* hydroxylated wurtzite ZnO(0001), with 5.6 bridging OH per nm², reaction [C4H9S]* + Ru(EtCp)2 → EtCp* + [C4H9S]Ru(EtCp) (Ru(EtCp)2 = bis(ethylcyclopentadienyl)ruthenium) at a full inhibitor layer of butanethiol (bound by BuSH + OH* → C4H9S* + H2O; 5.5 per nm²), 1.44 nm² cell: HSE06-D3(BJ)//r2SCAN+rVV10 (remark: not checked against measurements; from a constrained structure, not a true saddle; the polar slab has an unscreened field) TS energy relative to separated reactants 8.30 eV, activation barrier from the adsorbed state 8.79 eV
* amorphous WO3 with 4.1 OH per nm² (a model of tungsten's native oxide), carrying the product of O-H* + RuCp2 → O-Ru(C5H5)* + CpH, reaction Ru(C5H5)* + H2 → RuH(C5H5)* + H* (with that H on an atom that held the fragment), 1.46 nm² surface unit cell: r2SCAN+rVV10 (remark: one patch of a glass that a learned potential made; the precursor's own reaction is doubtful) QTAIM charge of the reacting O atom at the transition state -1.11 e, QTAIM charge of the reacting Ru atom at the transition state 0.92 e
* amorphous HfO₂ surface bearing 6.7 OH groups per nm², reaction O-H* + Hf(NMe2)4 → O-Hf(NMe2)3* + HNMe2 (Hf(NMe2)4 = tetrakis(dimethylamido)hafnium) at a full inhibitor layer of benzotriazole (bound by benzotriazole + OH* → C6H4N3* + H2O; 4.2 per nm²), at a gas pressure of 10 Pa, in a 1.19 nm² simulation cell: transition-state theory on rev-vdW-DF2//r2SCAN+rVV10 (remark: not checked against measurements; a higher saddle may lie on the way; a surface atom is drawn up, over an unknown barrier; an unconfirmed saddle; one patch of a glass that a learned potential made; with estimated vibrations) log10 of the net rate per site in s⁻¹ at 150 °C, for this reaction in the absence of competing ones -36.1, log10 of the net rate per site in s⁻¹ at 250 °C, for this reaction in the absence of competing ones -30.3, log10 of the net rate per site in s⁻¹ at 350 °C, for this reaction in the absence of competing ones -26.3
* bare (0001) face of ruthenium, reaction C3H8ClSi* + H2O → SiMe3Cl + OH* at a full inhibitor layer of chlorotrimethylsilane (bound by SiMe3Cl → SiC3H8Cl* + ½ H2; 2.5 per nm²), 1.57 nm² surface unit cell: RPBE//r2SCAN+rVV10 (remark: r2SCAN+rVV10 missed its lab check on layers' densities and losses; some of the layer's molecules broke further as it was packed) reaction energy between isolated reactants and isolated products, surface annealed -1.45 eV